Simulation summary

* Y-Pt-Al compound Y4PtAl3 (Pmm2, No. 25), neutral Al-on-Pt antisite, 32 atoms per supercell, pure elements as reference: HSE06 (remark: doubtful: it includes the strain energy of another functional's geometry) formation energy 1.90 eV
* barium iron bismuth oxide Ba4FeBi3O12 (Im-3m, No. 229), neutral O-site vacancy (next to 2 Bi), 40 atoms per supercell, pure elements as reference: PBEsol (remark: doubtful) formation energy 1.95 eV
* ordered Sn0.25Ge0.5Si0.25O2 (Cmmm, No. 65), neutral O-site vacancy (next to 2 Ge and 1 Sn), 24 atoms per supercell, pure elements as reference: PBEsol formation energy 3.98 eV
* Hf3TaS2Se6 (P2/m, No. 10), neutral Se-site vacancy (next to 1 Hf and 2 Ta), 36 atoms per supercell, pure elements as reference: r2SCAN+D3(BJ) formation energy 2.74 eV
* LaPbSbO6 (P312, No. 149), neutral H in an interstitial position, 27 atoms per supercell, pure elements as reference: HSE06 (remark: doubtful: it includes the strain energy of another functional's geometry) formation energy 0.00 eV
* Ca-La-Y compound CaLa9Y2 (P4/mmm, No. 123), neutral Ca-on-La antisite (site 1 of 4), 24 atoms per supercell, pure elements as reference: r2SCAN+SOC (remark: doubtful: it includes the strain energy of another functional's geometry) formation energy -0.03 eV
* MgHg4SeTe4 (Imm2), neutral Se-on-Hg antisite (site 1 of 4), 30-atom cell, from the pure elements: PET-OMAD-S (machine-learned potential) formation energy 1.32 eV
* W3Si5C8 (Cm, No. 8), neutral Si-on-C antisite (site 4 of 8), 32 atoms per supercell, pure elements as reference: r²SCAN formation energy 2.54 eV
* Pd-Sn compound PdSn2 (Fm-3m, No. 225), neutral Sn-site vacancy, 24-site supercell, μ_Pd at the Pd-rich limit: PBEsol formation energy 0.53 eV
* Ta-V-W-Mo compound TaVW4Mo2 (P-4m2, No. 115), neutral W-on-Mo antisite, 32 atoms per supercell, pure elements as reference: r2SCAN+D3(BJ)-ATM formation energy 0.06 eV
* zinc aluminum sulfide ZnAl5S8 (I-4m2, No. 119), neutral Zn-on-S antisite (next to 3 Al and 1 Zn), 28 atoms per supercell, pure elements as reference: PBEsol formation energy 4.27 eV
* Cs2PbCl2At2 (I4/mmm, No. 139), neutral Cl-on-At antisite, 35 atoms per supercell, pure elements as reference: PBEsol formation energy -0.77 eV